DFT results

wurtzite CdS, Ag_Cd defect, 1/18 substitution by GGA-PBE (remark: doubtful) => cell spin magnetic moment 0.279 μ_B, max. atomic spin moment ms 0.046 μ_B
monoclinic Nb2MoWS4Se4 (Pm, no. 6) by SCAN => calculated VBM–CBM gap 0.0 eV